DFT results

[r²SCAN+rVV10] a single Au adatom on Cu(111): minimum adatom–Cu distance in the ground-state adsorption geometry = 2.50 Å, height above the topmost atom of the clean surface at the most stable adsorption site = 2.00 Å, Bader partial charge at the energetically preferred site = -0.32 e, Hirshfeld spin moment (absolute value) of the adsorbed atom at its global-minimum adsorption site = 0.00 Bohr magnetons, energy of the hcp hollow relative to the fcc hollow = 0.017 eV